LDA predicts that MoWTa2P4 [P-6m2] has a calculated Eg of 0.00 eV.
r2SCAN+D3(BJ)+SOC gives the (0001) surface plane of hexagonal Pt3Zr (6.9 Å thick film) a calculated Eg of 0.00 eV.
HSE06 predicts that SrCuInSe3 [P21/m] has a calculated Eg of 1.11 eV.
HSE06 gives the (11-20) surface of ULa2O6 [P-3m1] (7.8 Å film) a calculated Eg of 3.25 eV.
r2SCAN predicts that MgO3 [Aea2] has a calculated Eg of 3.25 eV.
HSE06 gives InAu4Sb3O8 [R-3m] a calculated Eg of 1.38 eV.
SCAN+rVV10 predicts that a (100) film of NbFe4B2 (about 8 Å thick (on the ordered crystal's own axes), with Os for the outermost Fe) has a calculated Eg of 0.00 eV.
HSE06 gives the (001) surface plane of MnTa2 [I4/mmm] (19.3 Å thick film) a calculated Eg of 0.00 eV.
PBEsol gives the (110) surface plane of SnSrS2 [Pmn21] (11.7 Å thick film) a calculated Eg of 0.50 eV.
HSE12 gives the (11-20) surface plane of HgCd3S2Se2 [R3m] (4.2 Å thick film) a calculated Eg of 2.91 eV.
HSE12s gives the (100) surface plane of Al4Cu2Ir2Ru [I-4m2] (8.1 Å thick film) a calculated Eg of 0.00 eV.
optB86b-vdW gives RuCaBN [P4/nmm] a calculated Eg of 0.00 eV.
HSEsol gives the (100) surface plane of MnMgRbCl6 [C2] (6.5 Å thick film) a calculated Eg of 2.15 eV.
r2SCAN+SOC gives the (101) surface of Hf4CuGa [P4/mcc] (6.1 Å film) a calculated Eg of 0.00 eV.
HSE06 predicts that the (11-20) surface plane of NiZrGe [P63mc] (8.1 Å thick film) has a calculated Eg of 0.00 eV.
r2SCAN predicts that GaAl7In2Au6Ca4 [I-42m] has a calculated Eg of 0.00 eV.